Calculations on oxygen-site fluorine paired with an oxygen vacancy defect in tetragonal germania (charge 0, spin 1/2, about C2v symmetry, nucleus: Ge with 4 O at 1.87 to 1.99 Å, with the most spin, mean of 2 alike) with HSE06 yield a nuclear quadrupole coupling constant CQ of ⁷³Ge of 54.9 MHz, a nuclear quadrupole coupling asymmetry η of 0.47, a ∫(ρ↑ − ρ↓) dV over the atom's Voronoi cell of 0.272 electrons, a net s-electron spin within the atom's projector augmented-wave sphere of 0.226 electrons, a PAW-sphere p spin population of the atom of 0.039 electrons and an integrated d spin density inside the atomic PAW sphere of 0.002 electrons.